DFT results

Task: estimate the PBEsol+SOC result for Sr2Ni2GaGe in No. 99.
Answer: DOS within ~0.2 eV of EF 0.790 states/eV per atom

Task: estimate the r2SCAN+D4 result for TlGa3O4Cl4 in No. 42 (remark: doubtful: the cell and its end members may not have kept one structure).
Answer: energy relative to the composition-weighted average of TlOCl and GaOCl in their Pmmn forms 35.69 meV/atom

Task: estimate the r2SCAN+D3(BJ) result for V4Se4Br3Cl in No. 8 (remark: doubtful).
Answer: electron effective mass m* 2.10 m_e

Q: What does r2SCAN+D3(BJ)-ATM give for Mg2SO in No. 65 (sheared by +1.8% between the [010] and [100] axes)?
A: The wavenumber of the lowest-lying optical phonon at the Brillouin zone centre (negative if imaginary) is 59.28 1/cm, the orientationally averaged electronic relative permittivity εr,∞ is 3.424 and the static refractive index n(0) averaged over directions is 1.850.